Computed values

Formula; Space group; Case; Functional; Remark; Result; measured
ordered Sn0.5Ge0.5O2; Pnc2; neutral tin on the germanium site (Sn_Ge), 24-site supercell, all Δμ = 0 relative to the elemental phases; SevenNet-l3i5 (machine-learned potential); -; formation energy -0.08 eV; -
PbSnCl4; -; sheet; GGA-PBEsol; -; valence band maximum below the vacuum level 6.85 eV; -
zinc cadmium manganese telluride (ZnCd2Mn3Te6); P312; -; GGA-PBE; "not the ground state; doubtful: the cell and its end members may not have kept one structure"; CdMnTe2–ZnMnTe2 mixing energy (P312 endmembers as reference) 13.85 meV per atom; -
(11-20) ordered Ga0.5Al0.5As surface; P3m1; 4.0 Å thick layer; GGA-PBE; -; "average nearest-neighbor distance 2.429 Å; film thickness (nucleus to nucleus) 2.501 Å; smallest interatomic separation 2.422 Å"; -
ZrSeF2; P4/mmm; -; HSE06@PBE; -; "calculated width of the largest electronic gap close to E_F 1.776 eV; calculated gap between the highest occupied and lowest unoccupied levels 1.776 eV"; -
aluminum; Fm-3m; -; r2SCAN+D3(BJ); -; "N(E) within ~0.2 eV of E_F 0.361 states/eV per atom; average Fermi velocity 15.38 10⁵ m/s"; -
L12 Fe3Ge; -; neutral germanium vacancy (V_Ge), 32-atom host supercell; GGA-PBE; -; "average displacement of first-nearest-neighbor atoms away from the defect site -0.052 Å; maximum atomic displacement in the host lattice 0.052 Å"; -
hafnium molybdenum sulfide (HfMo2S6); -; isolated sheet; revPBE; -; work function 5.42 eV; -
CoPtAuCu; Pmm2; -; GGA-PBEsol; -; "N(E) within ~0.2 eV of E_F 0.922 states/eV per atom; average Fermi velocity 2.785 10⁵ m/s; spin polarisation of the electronic states near the Fermi level -70.59 %; maximum atom-resolved spin moment 1.921 μ_B"; -
SnPb3Se2Te2; I4/mmm; -; MS2; doubtful: it includes the strain energy of another functional's geometry; Pb2SeTe–Sn2SeTe mixing energy (P4/mmm endmembers as reference) -3.145 meV per atom; -
ordered Zr0.5Ti0.5Se0.5S1.5; Amm2; -; MACE-MPA-0 (machine-learned potential); doubtful: the cell and its end members may not have kept one structure; ZrTiS4–ZrTiSe4 mixing energy (Cmmm endmembers as reference) -8.733 meV per atom; -
Hf4CN3; C2/m; zirconium substituting for hafnium (Zr_Hf) (next to 1 C and 5 N), doped with 12.5% zirconium; r²SCAN; -; N(E) within ~0.4 eV of E_F 0.260 states/eV per atom; -
ordered Cd0.25Mg0.75O; Amm2; -; GGA-PBEsol; -; "average high-frequency dielectric constant 3.496; direction-averaged n(0) 1.870"; -
(11-20) B2NP surface; R3m; 4.4 Å thick layer; GGA-PBE; -; "average nearest-neighbor distance 1.616 Å; film thickness (nucleus to nucleus) 3.624 Å; smallest interatomic separation 1.452 Å"; -
SnSi7; Amm2; -; GGA-PBEsol; -; calculated gap between the highest occupied and lowest unoccupied levels 0.072 eV; -
ordered In0.2Ga0.4Al0.4As; Imm2; -; DFT-LDA; doubtful; "average high-frequency dielectric constant 12.63; direction-averaged n(0) 3.554"; -
GeIn3SbSe7; P3m1; neutral selenium vacancy (V_Se) (site 4 of 7), 36-site supercell, all Δμ = 0 relative to the elemental phases; TPSS; doubtful: it includes the strain energy of another functional's geometry; formation energy 1.89 eV; -
ThNi; -; (100) film, about 14 Å thick, with Zr for the outermost Th; DFT-LDA; -; work function 3.39 eV; -
chromium iron boride (CrFeB4); P-6m2; neutral boron vacancy (V_B) (site 1 of 2), 24-atom host supercell; GGA-PBEsol; -; "N(E) within ~0.4 eV of E_F 0.527 states/eV per atom; spin polarisation of the electronic states near the Fermi level -1.90 %; maximum atom-resolved spin moment 0.528 μ_B"; -
(001) clinopyroxene magnesium metagermanate surface; -; 5.1 Å thick layer; GGA-PBEsol; -; CBM depth below vacuum 3.82 eV; -
scandium aluminum indium oxide (ScAl2InO6); R3; -; r²SCAN; doubtful: it includes the strain energy of another functional's geometry; ScIn3O6–ScAl3O6 mixing energy (R3 endmembers as reference) 11.82 meV per atom; -
Ge; P43212; In substituting for Ge (site 1 of 2), 1 in 24; GFN1-xTB (tight binding); -; "calculated width of the largest electronic gap close to E_F 0.310 eV; calculated gap between the highest occupied and lowest unoccupied levels 0.000 eV"; -
iron diantimonide; Pnnm; -; PET-OMat-S (machine-learned potential); -; formation energy from the elements -0.03 eV/atom; formation enthalpy = -15.1 kJ/mol (298 K)
Ge2SSe; P21/m; sheet, 1 layer; vdW-DF-cx; -; formation energy from the elements -0.20 eV/atom; -
ThSiO4; I41/amd; La substituting for Th, 1 in 8; MACE-MPA-0+D3(BJ) (machine-learned potential); -; energy of substitution 2.61 eV; -
strontium silver arsenide (SrAgAs); P63/mmc; neutral arsenic on the silver site (As_Ag), 24-site supercell, all Δμ = 0 relative to the elemental phases; r²SCAN; -; formation energy 0.75 eV; -
ZrGeO4; P4/nbm; -; DFT-LDA; -; "calculated width of the largest electronic gap close to E_F 3.502 eV; calculated gap between the highest occupied and lowest unoccupied levels 3.502 eV"; -
ordered Si0.125Ge0.875; Cm; neutral germanium vacancy (V_Ge) (site 5 of 7), 32-atom host supercell; GGA-PBE; -; N(E) within ~0.4 eV of E_F 0.149 states/eV per atom; -
ordered Ga0.6Al0.4Sb; -; film with its surfaces parallel to the (11-20) planes, ~9 Å thick ({110} of the parent cubic lattice), outermost Sb replaced by Bi; PW91; -; valence band maximum below the vacuum level 4.11 eV; -
disilicon dinitride oxide; -; film with its surfaces parallel to the (110) planes, about 9 Å thick, with antimony in place of the outermost nitrogen; GGA-PBEsol; -; "average nearest-neighbor distance 1.752 Å; geometric thickness (center to center of the outermost atoms) 9.993 Å; nearest-neighbor distance between a substituted site and the rest of the film 2.547 Å"; -
NiSi2; Fm-3m; In substituting for Si, 1 in 16; GGA-PBE; -; N(E) within ~0.4 eV of E_F 0.289 states/eV per atom; -
(100) TiGeSb surface; P4/nmm; 3.7 Å thick layer; GGA-PBEsol; -; "average nearest-neighbor distance 2.618 Å; film thickness (nucleus to nucleus) 2.113 Å; smallest interatomic separation 2.537 Å"; -